With r²SCAN-D4//ωB97X-D3(BJ), we obtain for the ionizing electron–Rh(SiH₃) collision yielding SiH₃⁺ + Rh + 2e in the gas phase (remark: not checked against measurements; a ground state's spin is unsure; an atom's spin-orbit lowering may be too small) a thermochemical threshold at 0 K of 11.20 eV.
Calculations on dissociative ionization of gaseous RuF₂Cl₂ into RuF₂Cl + Cl⁺ + 2 e⁻ by electron impact with PBE0-D3(BJ)//ωB97X-D3(BJ) (remark: not checked against measurements; a ground state's spin is unsure) yield a thermochemical threshold at 0 K of 15.15 eV.
With PBE0-D3(BJ)//ωB97X-D3(BJ), we obtain for dissociative ionization of gaseous NbFCl₄ into NbCl₄ + F⁺ + 2 e⁻ by electron impact (remark: not checked against measurements) a thermochemical threshold at 0 K of 21.84 eV.
With B2GP-PLYP-D3(BJ)//ωB97X-D3(BJ), we obtain for dissociative ionization of gaseous ClO₃F into ClO₂F + O⁺ + 2 e⁻ by electron impact (remark: not checked against measurements) a thermochemical threshold at 0 K of 15.64 eV.